Simulation summary

We ran PET-MAD-S 1.6 (machine-learned potential) on magnesium aluminum oxide (MgAl2O4) (R3m, No. 160) (-1% isotropic strain within the (0001) plane) and found that its energy relative to the unstrained cell is 2.654 meV/atom and its mean in-plane stress, positive in tension is -4.600 GPa.

When Cs2PbSnBr6 (P4/mmm, No. 123) (+2.4% (110) biaxial strain, out-of-plane dimension fixed) is calculated with PET-OMat-S (machine-learned potential), the energy relative to the unstrained cell is 6.100 meV/atom and the mean in-plane stress, positive in tension is 0.913 GPa.

When PtPdNi2 (C2/m, No. 12) (-1% [100] uniaxial strain) is calculated with EAM (force field), the energy relative to the unstrained cell is 0.804 meV/atom and the uniaxial stress, positive in tension is -2.057 GPa.

We ran rigid-ion Morse (force field) on orthorhombic perovskite calcium titanium oxide (+2% isotropic strain within the (001) plane) and found that its energy relative to the unstrained cell is 9.545 meV/atom and its mean in-plane stress, positive in tension is 6.601 GPa.

We ran PET-OMat-S (machine-learned potential) on PtCo2NiB4 (Pm, No. 6) (-1.5% isotropic strain within the (100) plane) and found that its energy relative to the unstrained cell is 4.398 meV/atom and its mean in-plane stress, positive in tension is -5.532 GPa.

When wurtzite gallium antimonide (-0.5% isotropic strain within the (0001) plane) is calculated with PBEsol, the energy relative to the unstrained cell is 0.575 meV/atom and the mean in-plane stress, positive in tension is -0.609 GPa.

We ran MACE-MPA-0 (machine-learned potential) on KLaRu2O6 (Amm2, No. 38) (+3.6% isotropic strain within the (001) plane) and found that its energy relative to the unstrained cell is 25.86 meV/atom and its mean in-plane stress, positive in tension is 9.076 GPa.

We ran PBEsol on BaSr2Ti3O9 (P4/mmm) (-1.5% uniaxial strain along [110]) and found that its energy relative to the unstrained cell is 2.651 meV/atom and its uniaxial stress, positive in tension is -4.496 GPa.